DFT results

Crystal; System; Method; r(Cd–N_amine) [Å]; Bond length from Cd to the ligand's alcohol OH [Å]; Shortest cadmium–water bond length [Å]; Longest Cd–water bond distance [Å]
aqueous species Cd(C2H7NO)(H2O)4²⁺; "octahedral, singlet, ligand bound by 1 alcohol OH and 1 amine N, protonated at coordinated alcohol O; ligand, in any protonation state: ethanolamine"; B3LYP-D4/C-PCM with no outer waters; 2.284; 2.423; 2.334; 2.374